DFT results

At the r2SCANh level, Hg2ZnTe3 [Cc] shows a net magnetic moment of 0.00 μB per atom.
According to r2SCAN, a (111) slab of SrRu2B2 [Fddd] has a work function of 2.62 eV.